{"formula": "amorphous GeO2", "case": "reaction Ge-O + HBr → Ge-Br + H-O of one molecule with one Ge-O bond, at one 1.74 Å bond picked as typical, with the attacked Ge bonded to 4 O, and the leaving O to 2 Ge at an angle of 127° to the bond, at the transition state", "xc": "r2SCAN+rVV10", "remark": "a learned potential made the glass; the attacked bond doesn't fully break; a higher saddle may lie on the way", "r(Ge_attacked–O_leaving) [Å]": 1.94, "Ge–Br distance (attacked atom to the molecule's Br) [Å]": 2.76, "interatomic distance between the reacting molecule's Br and the migrating H [Å]": 2.58, "distance between the leaving-group oxygen and the transferring hydrogen [Å]": 0.99}